Simulation summary

* clean W(110) surface, reaction [C4H10O3P]H* + Mo(NtBu)2(NMe2)2 → [C4H10O3P]Mo(NtBu)2(NMe2)* + HNMe2 (Mo(NtBu)2(NMe2)2 = bis(tert-butylimido)bis(dimethylamido)molybdenum) at a full inhibitor layer of butylphosphonic acid (bound by BuPO3H2 → PC4H10O3* + ½ H2; 5.4 per nm²), A = 1.48 nm² per cell: optB88-vdW//r2SCAN+rVV10 (remark: not checked against measurements; from a constrained structure, not a true saddle) transition-state energy relative to the separated reactants 4.81 eV, activation energy Ea referenced to the adsorbed state 5.79 eV
* amorphous HfO2 with 6.7 OH per nm², surface O atom (bonded to H and Hf, and to Hf of the adsorbate; level with the adsorbate-free surface's top heavy atom; one of 2 alike) beside intact adsorbed HfCl4, coverage 0.84 per nm²: r2SCAN+rVV10 (remark: one small patch, and a learned potential made the glass) length of the O–H bond 0.96 angstrom, length of the O–Hf bond 2.15 angstrom, O–Hf bond length to the adsorbate 2.15 angstrom
* InGaZnO4 in a low-density amorphous state at 5.53 g/cm³, O atom (bonded to 1 In, 1 Ga and 1 Zn; 3.12 Å from the defect) at interstitial H (charge -1; as a hydroxyl; nearest metals Ga at 2.4 Å, In at 2.6 Å, In at 2.7 Å, Ga at 2.7 Å and Ga at 2.9 Å): r²SCAN (remark: such values missed their lab check; a learned potential made the glass; metals trap two of the electrons, and in HSE06 such forms are almost never as stable as charge +1) ¹⁷O quadrupolar coupling constant C_Q -4.79 MHz, quadrupolar asymmetry 0.88
* bare Ru(0001), C atom (bonded to 2 H and 2 C; one of 2 alike) of intact adsorbed trimethyl(pyrrolidino)silane, coverage 0.99 per nm²: r2SCAN on r2SCAN+rVV10 geometries Bader effective charge of carbon in the ground state 0.01 e